Computed values

Formula; System; Functional; Remark; Mo-I bond length in the transition state (breaking bond) [angstrom]; net charge on the adsorbate at the saddle point (Bader partitioning) [e]; ZPE correction to the forward barrier [eV]
bond-breaking step MoO2I2* → MoO2I* + I* on iodine-precovered molybdenum (321), 5.4 I nm⁻²; A = 1.11 nm²; rev-vdW-DF2; "the saddle has no imaginary mode on a rigid slab; the layer rearranges into a higher form than its reference, and a lower one may exist"; 3.86; -2.19; -0.02